| Crystal | Space group | Functional | Remark | Result |
|---|---|---|---|---|
| HfCuIn | No. 63 | r²SCAN | - | density of states at the Fermi level with spin-orbit coupling 0.42 per eV per atom |
| Ca2ZnBi2 | No. 14 | r2SCAN+rVV10 | - | electron effective mass m* 0.64 m_0 |
| Ba3Hg10In | No. 71 | r²SCAN | - | Re(ε) at 633 nm -9.5; imaginary part of the dielectric constant at a wavelength of 633 nm 18 |
| YPd4CuGa2 | No. 166 | r²SCAN | - | formation energy -0.65 eV/atom |
| PbCuScSe2S | No. 63 | r²SCAN | - | electron m* (∥ a) 0.60 m_0; electron effective mass along the b axis 0.68 m_0; me*[001] 2.3 m_0 |
| Sc4PdZnAl2 | R-3m | r²SCAN | - | mean atomic volume 18.9 Å3/atom |
| Sc2HfNbN4 | No. 10 | r²SCAN | - | formation energy -1.92 eV/atom |
| Y2Ni2Te | P-6m2 | r²SCAN | metallic, and in good metals electrons carry most of the heat | electronic thermal conductivity from the Wiedemann–Franz law at 300 K 8.3 W/mK; Pugh's ratio B/G 2.70; P-wave velocity VP 4.42 km s⁻¹; shear-wave speed cs 2.20 km s⁻¹; Debye-averaged speed of sound 2.47 km s⁻¹; Debye temperature 262 K; minimum lattice thermal conductivity κ_min 0.62 W/mK |
| RbCmS4 | No. 125 | r2SCAN+rVV10 shifted to the HSE06 gap | - | long-wavelength refractive index 2.38; high-frequency dielectric constant ε∞ 5.65; refractive index at 589 nm 2.53; long-wavelength Δn 0.335; birefringence at a wavelength of 589 nm 0.414; lowest photon energy with direct absorption coefficient α_dir ≥ 1 μm⁻¹ 2.82 eV |
| La2Ni2Al | No. 127 | r²SCAN | - | L* 81; CIELAB red-green coordinate a* -1; yellowness (b*) 0.00; CIELAB chroma C* 1 |
| NiCuZnGa | P4mm | r²SCAN | - | unscreened Drude plasma energy 7.60 eV; lowest bulk plasmon energy 14.58 eV; −Re(ε)/Im(ε) at a wavelength of 633 nm 0.59; solar absorptance αs (opaque) 31 %; luminous transmittance of a 10 nm thick film 42 %; hyperbolic spectral bandwidth Δ(ħω) 0.00 eV |
| La2Au4Ga3Sb | No. 115 | r²SCAN | - | zz component of the La electric-field-gradient tensor in its principal axis system 4.91 ×10²¹ V/m²; EFG asymmetry parameter η at the La site 0.77; modulus of the lanthanum nuclear quadrupole coupling e²Qq/h 24.4 MHz; highest pure quadrupole resonance frequency of lanthanum 4.91 MHz; zz component of the Sb electric-field-gradient tensor in its principal axis system -10.7 ×10²¹ V/m²; EFG asymmetry parameter η at the Sb site 0.00 |
| Ra2CoNbO6 | No. 139 | r2SCAN+U shifted to the HSE06 gap | - | long-wavelength refractive index 2.33; high-frequency dielectric constant ε∞ 5.42; refractive index at 589 nm 2.52; long-wavelength Δn 0.194; birefringence at a wavelength of 589 nm 0.388; lowest photon energy with direct absorption coefficient α_dir ≥ 1 μm⁻¹ 2.54 eV |
| Ca2Pd6Si3 | P-62m | r²SCAN | - | first-neighbor distance r(Pd–Si) 2.38 Å; first-neighbor distance r(Ca–Pd) 2.97 Å |
| C14H10N2 | No. 14 | r2SCAN+SOC | - | r2SCAN band gap with spin-orbit coupling 2.71 eV |
| BaRu2Sb2 | I4/mmm | r2SCAN+rVV10 | - | free-carrier plasma frequency 3.06 eV; square root of the mean-square Fermi velocity 5.14 ×10⁵ m/s; ρ0λ product 28.3 ×10⁻¹⁶ Ω m²; lowest Drude plasma frequency 2.73 eV; largest principal plasma frequency 3.63 eV; electrical resistivity times electron mean free path (ρ·λ) for transport along the best axis 23.7 ×10⁻¹⁶ Ω m² |